DFT results

compound & case & theory & remark & factor by which the reverse reaction is faster with hydrogen than with deuterium at 125 °C & factor by which the reverse reaction is faster with hydrogen than with deuterium at 400 °C \\
\hline
O-site vacancy near the SiO$_2$ (nitrided)/SiC (4H, polar faces) interface & 0.6 Å into the amorphous SiO2 from interface 2, the C face, (000-1), of 4H-SiC against nitrided SiO2, total charge 0, reaction: Si-C + H2 → Si-H + H-C & r2SCAN + harmonic transition-state theory & one path at one site in one model; may include a change elsewhere in the stack; only H's modes are counted; no tunnelling; not checked against measurements & 3.1 & 2.1 \\